Y3Sc4AlN8 (Pmmm); r2SCAN+D3(BJ); atomic volume 12 Å^3/atom
tetragonal Ga4NP3 (P-4m2), applied [100]–[001] shear of +2.25%; PBE (remark: without LO-TO splitting); highest phonon wavenumber at q = 0 (without LO–TO splitting) 455 1/cm